r2SCAN+rVV10 predicts that MnNiTe3 (R-3m) has a volume of 23.7 Å³ per atom.
PBEsol gives AlFe6VZr4 (P-3m1) a volume of 14.2 Å³ per atom.
r²SCAN gives CoHgS2 (R3m) a volume of 21.7 Å³ per atom.
r2SCAN+U predicts that RuTi2O6 (P2_1/c) has a volume of 10.5 Å³ per atom.